Computed values

PET-MAD-S 1.6 (machine-learned potential) gives trigonal AlGaNSb [P3m1, no. 156] a V/N of 18.9 Å³/atom.

GGA-PBEsol predicts that monoclinic CSi7 [Pm, no. 6] (at 10 GPa) has a V/N of 15.9 Å³/atom.